Simulation summary

Within RPBE, Al monovacancy diffusion within the plane of the Σ3(112)[1-10] STGB in IrAl (CsCl prototype) (remark: not checked against measurements) is found to have a segregation energy from the same defect in bulk IrAl (negative if bound) of 0.37 eV.